formula  space group  case  theory  remark  result
(101̄0) surface of GaN with one OH bonded to each outermost gallium atom and one H to each outermost nitrogen atom  -  etch step *NH + HCl(g) → Cl (on 1 Ga) + *NH-H (HCl splitting its H-Cl bond), 0.99 nm² surface cell  HSE06-D3(BJ)//r²SCAN+rVV10  -  calculated gap of the thin slab with its surface states (before the step) 3.84 eV; highest occupied level of the slab (before the step, relative to vacuum) -7.14 eV; lowest unoccupied level of the slab (before the step, relative to vacuum) -3.30 eV; calculated gap of the thin slab with its surface states (after the step, with any gaseous product gone) 3.83 eV; highest occupied level of the slab (after the step, with any gaseous product gone, relative to vacuum) -7.48 eV; lowest unoccupied level of the slab (after the step, with any gaseous product gone, relative to vacuum) -3.64 eV
P-for-Se substitution in a suspended 2H Janus WSSe monolayer  -  -  HSE06  depends on the cell's size; such values missed their lab check  transition level above valence band (+1/0) -0.24 eV; transition level below conduction band (+1/0) 2.47 eV; transition level relative to the vacuum level (+1/0) -6.05 eV
0.25 ML O(hcp)/Ru(0001)-(2×2)  -  surface Ru atom (bonded to 9 Ru, and to O of the adsorbate; 1.2 Å below the adsorbate-free surface's top heavy atom) beside the adsorbed product of the step H2O → OH* + H* (H2O dissociates at a bond to H), surface concentration Γ = 0.99 nm⁻²  PBEsol ΔSCF on r²SCAN+rVV10 geometries  the product may have lower forms  core-level Ru 3d5/2 binding energy (from the Fermi level, calibrated to one measured line) 279.81 eV; core-level Ru 3d5/2 binding-energy shift (relative to the substrate's own line) -0.19 eV
N₂H₄* dissociation to 2 NH₂* on Rh(111) pre-covered with 4.0 Cl atoms/nm²  -  surface cell area 1.01 nm²  optB88-vdW//rev-vdW-DF2  the same calculation in rev-vdW-DF2 missed its lab check on clean surfaces' barriers; any barrier to entering the layer is left out  energy of the transition state relative to the gas-phase reactant -1.21 eV
gaseous GaMe2(NEtMe)  -  name: (ethylmethylamido)dimethylgallium  ωB97X-D3(BJ)  -  zero-point energy 4.981 eV
Sr-substituted Pbca ZrO₂ (antipolar orthorhombic), Sr/(all cations) = 3.12%, compensating O vacancy site fraction = 1.56%  -  in-plane cell vectors of the polar phase's (111) plane scaled by +2% biaxial strain, own orientation of lowest energy, one special quasi-random Zr₃₁SrO₆₃ cell  r²SCAN  not checked against measurements  calculated band gap (counting any defect levels) 4.14 eV
Nb substituting for Zr at the 180° domain wall on (010) in ferroelectric orthorhombic (Pca2_1) ZrO₂  -  locally Pbca boundary, tetragonal motif reversed, polar layers not offset, defect with charge +1 at (0, 0, 0) in the paraelectric parent cell, 54 Å² of boundary per defect, boundary motion via O ions crossing the metal-atom plane  LDA on r²SCAN+rVV10 geometries  not checked against measurements  barrier for the same area of wall without the defect 0.690 eV
two H at a single O vacancy site in amorphous In Ga Zn oxide with In, Ga and Zn in the atomic ratio 2:1:2  -  site-averaged value  r²SCAN  a learned potential made the glass; not checked against measurements  lowest single-hop barrier (charge 0, H moves among the metals) 0.54 eV
W(110) with a terrace O coverage of 0.9 nm⁻²  -  etch step *WO2 + *O → WO3(g) (the W is an adatom, and takes O from the terrace), 1.13 nm² surface cell  transition-state theory on rev-vdW-DF2//r²SCAN+rVV10  not checked against measurements; a higher saddle may lie on the way; the products lie above the transition state  log10 of the rate constant of crossing the barrier in s⁻¹ (25 °C) -5.9; log10 of the rate constant of crossing the barrier in s⁻¹ (250 °C) 2.4; log10 of the rate constant of crossing the barrier in s⁻¹ (600 °C) 6.8
alpha-Ga2O3  R-3c  Ti on Ga's site  HSE06  less sure for a partly filled d or f shell; the host's gap may be too narrow; this method missed its lab check  transition level above valence band (+1/0) 3.94 eV; transition level below conduction band (+1/0) 0.70 eV
HfO2  Pca21  vacancy of O, charge -1, spin 1/2, on the O site with 4 Hf at a mean 2.18 Å, about C1 symmetry, nucleus: Hf with 6 O at 2.08 to 2.40 Å, with the most spin  DD-PBE0 on HSE06 geometries  hardly checked against measurements for such a metal; the electron may be partly the host's own; the orbital term is left out, and may be large; the isotropic part lacks core polarization  isotropic ¹⁷⁷Hf hyperfine coupling a -8.13 MHz; axial ¹⁷⁷Hf hyperfine coupling b (A∥ = a + 2b) 4.67 MHz
gaseous ScCl3(SMe2)⁺  -  doublet, cation of: trichloro(dimethyl sulfide)scandium  ωB97X-D3(BJ)  -  Hirshfeld charge on the Sc atom 0.66 e; least positive Hirshfeld charge on one Cl atom -0.18 e; most positive Hirshfeld charge on one Cl atom -0.10 e; Hirshfeld charge on the dimethyl sulfide ligand 0.81 e; Hirshfeld spin population on the Sc atom 0.02; lowest Hirshfeld spin population on one Cl atom 0.00
TiN(111) with a mixed O/OH termination (O:OH = 2:1) filling all sites of the next N layer  -  C atom (in C5H9N2, which has no bond to the surface; bonded to H and 2 N) of reacted 1,3-dimethylimidazol-2-ylidene (turned into C5H9N2 (with H from the slab, with no bond to the surface)), surface concentration Γ = 1.08 nm⁻²  r²SCAN on r²SCAN+rVV10 geometries  an idealized termination; other products may be lower  Bader charge of C (ground state) 1.09 e
aqueous half-reaction [Ge(OH)3(H2O)2]⁺ + 2 H⁺ + 2 e⁻ ⇌ [Ge(OH)(H2O)3]⁺ + H2O  -  -  ωB97M-V/C-PCM//B3LYP-D4 with no outer waters  the same calculation in ωB97M-V/SMD missed its lab check  standard reduction potential vs SHE -0.04 V
amidine formation on Ni(111) via Me-amd(ad) + N₂H₄(ad) → HMe-amd(ad) + NH₂NH(ad)  -  HMe-amd: N,N'-dimethylacetamidine, Me-amd: N,N'-dimethylacetamidinate  optB88-vdW//rev-vdW-DF2  the same calculation in rev-vdW-DF2 missed its lab check  activation barrier from the separately adsorbed reactants 0.64 eV
HfSiO₄ (hafnium silicate)  I4₁/amd  V_{Hf}, charge +1, spin 1/2, about C1 symmetry, nucleus: Hf with 8 O at 2.05 to 2.38 Å, 2.34 Å from the atom with the most spin  r²SCAN on HSE06 geometries  the state is in doubt; the isotropic part lacks core polarization  isotropic ¹⁷⁷Hf hyperfine coupling a -12.1 MHz; axial ¹⁷⁷Hf hyperfine coupling b (A∥ = a + 2b) -0.61 MHz